1. TaN (P-6m2, no. 187), vacancy-assisted Ru migration, substitutional on the N site, paired with V_N: r2SCAN meta-GGA (remark: not checked against measurements; activation energies built on it missed their lab check) migration energy in the (001) plane 4.24 eV, upper bound on the migration barrier for three-dimensional diffusion 5.21 eV, highest saddle-point energy for solute jumps, relative to the most stable solute–vacancy pair 1.88 eV
2. gas-phase dissociative electron attachment e⁻ + Hf(MeCp)(NMe2)3 → Hf(MeCp)(NMe2)2⁻ + NMe2: ωB97M-V//ωB97X-D3(BJ) (remark: not checked against measurements) thermochemical threshold Eth(0 K) 3.91 eV
3. Al2Ti (Cmmm, no. 65), crystal structure from r2SCAN, cell edges a, c, b in order of increasing length: LAK Sharvin conductance per unit area through the (111) plane 0.417 ×10¹⁵ S/m²
4. GaF3(01-12) with one added GaF3 unit, reaction Ga* + F* + Hhfac(g) → Ga(hfac)* + HF(g) at the added Ga atom (originally bonded to 6 F), 2.01 nm² cell: RPBE//r²SCAN+rVV10 (remark: not checked against measurements) ligand-uptake reaction energy 0.12 eV
5. amorphous 3:1:1 indium-gallium-zinc oxide, O atom (bonded to 3 In and 1 Zn; 3.45 Å from the defect) at an O vacancy holding two H (charge +2; as one H on metal and a hydroxyl; the missing O was bonded to 2 In and 2 Zn; nearest metals In at 2.0 Å, Zn at 2.2 Å, In at 2.4 Å, Zn at 2.7 Å and Zn at 3.1 Å): HSE06 on r²SCAN geometries (remark: such values missed their lab check; a learned potential made the glass) ¹⁷O quadrupolar coupling constant C_Q 1.82 MHz
6. surface reaction CFO_ads → CO_ads + F_ads on single-crystal Ru(0001): rev-vdW-DF2 (remark: not checked against measurements) ΔE_rxn (species adsorbed separately) -1.04 eV
7. one Ta atom on free-standing monolayer GaS with one S vacancy in the upper face: HSE06+rVV10 on r²SCAN+rVV10 geometries (remark: the same calculation in r2SCAN+rVV10 missed its lab check; the top is a crossing of two electronic states) energy of the transition state for crossing the sheet, with the free atom as zero -2.17 eV, relative energy of the pass-through transition state (zero: adatom on pristine sheet) 0.58 eV
8. amorphous Ga-Zn oxide (Ga:Zn = 1:2), Ga atom (bonded to 4 O; 2.80 Å from the defect) at interstitial H (charge +1; as a hydroxyl; nearest metals Zn at 2.3 Å, Ga at 2.4 Å, Ga at 2.8 Å, Zn at 3.0 Å and Zn at 3.1 Å): HSE06 on r²SCAN geometries (remark: such values missed their lab check; a learned potential made the glass; includes a lasting rearrangement of the glass) ⁷¹Ga C_Q 7.6 MHz
9. Ru/o-Hf0.5Zr0.5O2/Ru stack in short circuit ((111)-oriented Pca2_1 film, (0001)-oriented metal), 6 cation planes thick, ordered alloy, hcp Ru strained to fit the film, abrupt single-domain model, polarization counted from cubic fluorite, polarized from bottom to top, with one added H atom just under cation plane 2 from the bottom (by its place in the cubic fluorite), one per 45 Å², neutral cell, planes counted from the interface that the polarization points away from: r²SCAN+rVV10 (remark: not checked against measurements) out-of-plane component of the cation–anion relative polar displacement for cation layer 1 0.05 Å, out-of-plane component of the cation–anion relative polar displacement for cation layer 2 0.19 Å, out-of-plane component of the cation–anion relative polar displacement for cation layer 3 0.20 Å, out-of-plane component of the cation–anion relative polar displacement for cation layer 4 0.20 Å, out-of-plane component of the cation–anion relative polar displacement for cation layer 5 0.20 Å, out-of-plane component of the cation–anion relative polar displacement for cation layer 6 0.25 Å
10. OH-terminated amorphous SiO2 (4.1 OH nm⁻²), reaction MoF6 → MoF5* + F* at a full inhibitor layer of acetic acid (bound by AcOH + OH* → C2H3O2* + H2O; 3.4 per nm²), less one molecule per cell,, 1.45 nm² supercell, gas pressure 10 Pa: transition-state theory on rev-vdW-DF2//r²SCAN+rVV10 (remark: not checked against measurements; an unconfirmed saddle; one patch of a glass that a learned potential made; the slab has a lower form; with estimated vibrations) log10[k(400 °C)/s⁻¹] for the adsorbed precursor state reacting 4.4
11. wurtzite InN (P63mc), Ga on In's site, neutral: HSE06 hybrid DFT minimum principal value of the onsite force-constant tensor Φii of the gallium atom 14.2 eV/Å², Ga self-force constant in the principal direction of intermediate stiffness 14.5 eV/Å², Ga self-force constant along the stiffest principal axis 14.5 eV/Å²
12. [Ni(CH3O3S)(H2O)5]+ in water, octahedral, triplet, ligand bound by 1 sulfuryl O; ligand, in any protonation state: methanesulfonate: B3LYP-D4/C-PCM with no outer waters bond length from Ni to the ligand's sulfuryl O 2.088 Å, shortest Ni–Ow bond distance 2.084 Å, longest Ni–O(H2O) bond 2.092 Å
13. N-doped SiGe (F-43m, 3.7×10²⁰ cm⁻³, 1.56% of Si sites substituted), ordered alloy phase, periodic dopants in the neutral charge state, undoped r2SCAN lattice vectors, spin-orbit effects omitted: r2SCAN meta-GGA (remark: not checked against measurements) calculated centre of gravity of the impurity band in the band gap above the top of the valence band 0.39 eV, calculated low-energy edge of the impurity band in the forbidden gap, measured from the VB top 0.00 eV, calculated high-energy edge of the impurity band in the forbidden gap, measured from the top of the valence band 0.54 eV, in-gap impurity band filling 50 %, in-gap IB weight on N 13 %, degree of localisation of the in-gap impurity band on the atoms neighbouring N 34 %
14. 4H-SiC (P63mc), Ca on C's site, on the 2b site with 4 Si neighbours at a mean 1.88 Å: r²SCAN with HSE06 band edges (remark: such peaks were too low in GaN) peak emission energy Eem for hole capture at charge +1 (if radiative) 1.34 eV
15. hydroxylated β-Ga2O3(010), with 5.8 terminal OH and 5.8 bridging OH per nm², after replacing 11.6 OH per nm² by F, reaction OH(surface) + 1/2 F2(g) → F(surface) + 1/2 O2(g) + 1/2 H2(g), 1.37 nm² cell: rev-vdW-DF2//r²SCAN+rVV10 (remark: not checked against measurements; a rebuilt layer, which a real surface needn't reach) integral reaction energy at this coverage, averaged from zero coverage -0.36 eV
16. the reaction H2O2* → OOH* + H* on Mo(110): r²SCAN+rVV10//rev-vdW-DF2 (remark: the same calculation in rev-vdW-DF2 missed its lab check; only an estimate, as no saddle converged; a reactant or product has no intact minimum) apparent activation barrier, referenced to the gas-phase reactant -0.89 eV